First-principles data

formula, symmetry, method, remark, result
SrPtAl₂, "R3̄m, No. 166", MACE-MPA-0 (machine-learned potential), -, "elastic constant C44 21.71 GPa; Poisson's ratio (Voigt–Reuss–Hill average) 0.289; speed of sound (longitudinal, polycrystalline) 4.455 km s⁻¹; v_t (polycrystal) 2.426 km s⁻¹; Debye temperature from elastic constants 281.3 K"
Fe₃Pt₄Cu, "P4/mmm, No. 123", SevenNet-l3i5 (machine-learned potential), -, elastic constant C44 65.97 GPa; Poisson's ratio (Voigt–Reuss–Hill average) 0.394
Ti₃Pt₂NiSi₃, "P3m1, No. 156", PET-OMat-S (machine-learned potential), -, "elastic constant C44 72.04 GPa; Poisson's ratio (Voigt–Reuss–Hill average) 0.292; speed of sound (longitudinal, polycrystalline) 5.811 km s⁻¹; v_t (polycrystal) 3.148 km s⁻¹; Debye temperature from elastic constants 412.9 K"
Mg₂Pd₃Zn, "P4/mmm, No. 123", PET-OMat-S (machine-learned potential), -, "elastic constant C44 65.50 GPa; Poisson's ratio (Voigt–Reuss–Hill average) 0.328; speed of sound (longitudinal, polycrystalline) 4.570 km s⁻¹; v_t (polycrystal) 2.311 km s⁻¹; Debye temperature from elastic constants 308.7 K"
Ba₂TeH₂, "I4/mmm, No. 139", r2SCAN, -, "elastic constant C44 17.32 GPa; Poisson's ratio (Voigt–Reuss–Hill average) 0.262; speed of sound (longitudinal, polycrystalline) 3.367 km s⁻¹; v_t (polycrystal) 1.914 km s⁻¹; Debye temperature from elastic constants 211.2 K"
HfTiNi2Si2, R3m, MACE-MPA-0 (machine-learned potential), -, "elastic constant C44 71.14 GPa; Poisson's ratio (Voigt–Reuss–Hill average) 0.290; speed of sound (longitudinal, polycrystalline) 5.887 km s⁻¹; v_t (polycrystal) 3.203 km s⁻¹; Debye temperature from elastic constants 429.1 K"
Ni₂Zn₂Ge, "P3̄m1, No. 164", MACE-MPA-0 (machine-learned potential), -, "elastic constant C44 51.69 GPa; Poisson's ratio (Voigt–Reuss–Hill average) 0.313; speed of sound (longitudinal, polycrystalline) 4.981 km s⁻¹; v_t (polycrystal) 2.598 km s⁻¹; Debye temperature from elastic constants 358.6 K"
FeCu₄Pd₄, "I4/mmm, No. 139", EAM (force field), -, "elastic constant C44 65.73 GPa; highest Γ-point phonon frequency of the simulation cell 224.0 cm^-1; Poisson's ratio (Voigt–Reuss–Hill average) 0.374; speed of sound (longitudinal, polycrystalline) 4.447 km s⁻¹; v_t (polycrystal) 1.992 km s⁻¹; Debye temperature from elastic constants 282.3 K"
Zr₃Ti₃Sn₂Si, "P6̄2m, No. 189", PET-MAD-S 1.6 (machine-learned potential), -, elastic constant C44 70.08 GPa; Poisson's ratio (Voigt–Reuss–Hill average) 0.274
Sc4AgCu2Ga, R-3m, PET-MAD-S 1.6 (machine-learned potential), -, "elastic constant C44 35.86 GPa; Poisson's ratio (Voigt–Reuss–Hill average) 0.284; speed of sound (longitudinal, polycrystalline) 5.012 km s⁻¹; v_t (polycrystal) 2.754 km s⁻¹; Debye temperature from elastic constants 347.9 K"
BaVF₆, "R3̄m, No. 166", MACE-MPA-0+D3(BJ) (machine-learned potential), doubtful: the cell is unstable against strain in DFT, "elastic constant C44 17.05 GPa; Poisson's ratio (Voigt–Reuss–Hill average) 0.311; speed of sound (longitudinal, polycrystalline) 4.368 km s⁻¹; v_t (polycrystal) 2.287 km s⁻¹; Debye temperature from elastic constants 310.5 K"
CsReCl₆, "R3̄, No. 148", PET-OMat-S (machine-learned potential), -, "elastic constant C44 2.50 GPa; Poisson's ratio (Voigt–Reuss–Hill average) 0.319; speed of sound (longitudinal, polycrystalline) 1.672 km s⁻¹; v_t (polycrystal) 0.863 km s⁻¹; Debye temperature from elastic constants 90.76 K"
CsCa₂O₆I, "R3, No. 146", PBEsol, -, "elastic constant C44 24.75 GPa; highest Γ-point phonon frequency of the simulation cell 681.2 cm^-1; Poisson's ratio (Voigt–Reuss–Hill average) 0.324; speed of sound (longitudinal, polycrystalline) 4.924 km s⁻¹; v_t (polycrystal) 2.512 km s⁻¹; Debye temperature from elastic constants 332.8 K"
TaWS₂Te₂, "P6̄m2, No. 187", rVV10, -, elastic constant C44 13.11 GPa; Poisson's ratio (Voigt–Reuss–Hill average) 0.268
vanadium digermanide, "P6₂22, No. 180", PET-OMat-S (machine-learned potential), -, "elastic constant C44 91.71 GPa; Poisson's ratio (Voigt–Reuss–Hill average) 0.218; speed of sound (longitudinal, polycrystalline) 5.869 km s⁻¹; v_t (polycrystal) 3.524 km s⁻¹; Debye temperature from elastic constants 472.0 K"
CaMgIn, "P6̄2m, No. 189", PET-OMAD-S (machine-learned potential), -, "elastic constant C44 32.05 GPa; Poisson's ratio (Voigt–Reuss–Hill average) 0.302; speed of sound (longitudinal, polycrystalline) 3.925 km s⁻¹; v_t (polycrystal) 2.091 km s⁻¹; Debye temperature from elastic constants 233.0 K"
ScZrRuIn, P4mm, PBEsol, -, "elastic constant C44 69.70 GPa; Poisson's ratio (Voigt–Reuss–Hill average) 0.280; speed of sound (longitudinal, polycrystalline) 5.048 km s⁻¹; v_t (polycrystal) 2.790 km s⁻¹; Debye temperature from elastic constants 347.0 K"
Zr₄Ru, "I4/m, No. 87", PET-OMAD-S (machine-learned potential), -, "elastic constant C44 45.13 GPa; Poisson's ratio (Voigt–Reuss–Hill average) 0.328; speed of sound (longitudinal, polycrystalline) 4.492 km s⁻¹; v_t (polycrystal) 2.274 km s⁻¹; Debye temperature from elastic constants 279.9 K"
Mg₃La₂Zn₃, "R3m, No. 160", PET-OMAD-S (machine-learned potential), -, "elastic constant C44 15.89 GPa; Poisson's ratio (Voigt–Reuss–Hill average) 0.342; speed of sound (longitudinal, polycrystalline) 3.673 km s⁻¹; v_t (polycrystal) 1.802 km s⁻¹; Debye temperature from elastic constants 213.4 K"
Hf₅TaC₂, "P3m1, No. 156", PET-MAD-S 1.6 (machine-learned potential), -, elastic constant C44 49.54 GPa; Poisson's ratio (Voigt–Reuss–Hill average) 0.258
TlPtAsO6, P312, SevenNet-l3i5 (machine-learned potential), -, "elastic constant C44 37.91 GPa; Poisson's ratio (Voigt–Reuss–Hill average) 0.322; speed of sound (longitudinal, polycrystalline) 4.665 km s⁻¹; v_t (polycrystal) 2.390 km s⁻¹; Debye temperature from elastic constants 344.5 K"
HfIr₈, "I4/mmm, No. 139", SevenNet-l3i5 (machine-learned potential), -, "elastic constant C44 157.9 GPa; Poisson's ratio (Voigt–Reuss–Hill average) 0.338; speed of sound (longitudinal, polycrystalline) 4.627 km s⁻¹; v_t (polycrystal) 2.292 km s⁻¹; Debye temperature from elastic constants 310.6 K"
CaCu2Si, P63/mmc, PET-OMAD-S (machine-learned potential), -, "elastic constant C44 20.81 GPa; Poisson's ratio (Voigt–Reuss–Hill average) 0.239; speed of sound (longitudinal, polycrystalline) 5.106 km s⁻¹; v_t (polycrystal) 2.989 km s⁻¹; Debye temperature from elastic constants 380.5 K"
CaZnSi₂N₄, "I4̄, No. 82", N12, -, "elastic constant C44 133.1 GPa; Poisson's ratio (Voigt–Reuss–Hill average) 0.293; speed of sound (longitudinal, polycrystalline) 8.132 km s⁻¹; v_t (polycrystal) 4.400 km s⁻¹; Debye temperature from elastic constants 658.0 K"